DFT results

Crystal  System  Method  Remark  Result
a Si dangling bond (backed by two O and one Si) with added NH2 near the interface of SiO2 on Si(001) (model 2)  0.9 Å into the amorphous SiO2 from interface 1  HSE06  one site in one model; a nearby site is lower; a lower state of another sort isn't counted; the site was built around H, so may be tight; a lower structure may be missing; its depth differs with its charge; not checked against measurements  energy released on binding a free NH$_2$ radical (positive if bound), charge 0 throughout 4.32 eV
Ge dangling bond backed by Ge_2O, with added NH$_2$, in the interface region of Al$_2$O$_3$ on a Ge(001) substrate  0.8 Å deep in Ge, interface 1, top Al$_2$O$_3$/Ge(001) interface  r2SCAN  one site in one model; the site was built around H, so may be tight; a lower structure may be missing; the passivant also bonds to other atoms; not checked against measurements  energy released on binding a free NH$_2$ radical (positive if bound), charge 0 throughout 3.49 eV; NH$_2$ removal energy to a free NH$_2$ radical with E$_F$ at the germanium valence-band maximum 3.39 eV; E$_b$ relative to an isolated NH$_2$ radical (positive if bound), E$_F$ at midgap of Ge 3.26 eV; E$_b$ relative to an isolated NH$_2$ radical (positive if bound), E$_F$ at the conduction-band minimum of Ge 3.13 eV
Al dangling bond (backed by three N) with added NH2 near the interface of Si3N4 on the polar faces of Al0.25Ga0.75N  0.7 Å inside Al$_{0.25}$Ga$_{0.75}$N from interface 1, where its (0001) metal face meets Si$_3$N$_4$  HSE06  one site in one model; the site was built around H, so may be tight; a lower structure may be missing; its depth differs with its charge; not checked against measurements  energy released on binding a free NH$_2$ radical (positive if bound), charge 0 throughout 3.51 eV; binding energy relative to the gas-phase NH$_2$ radical (positive when bound), Fermi energy at the VBM of Al$_{0.25}$Ga$_{0.75}$N 0.31 eV; binding energy of NH$_2$ relative to the free radical (positive = bound), Fermi energy at the Al$_{0.25}$Ga$_{0.75}$N gap centre 2.17 eV; energy released on binding a free NH$_2$ radical, E$_F$ at the CBM of Al$_{0.25}$Ga$_{0.75}$N 3.51 eV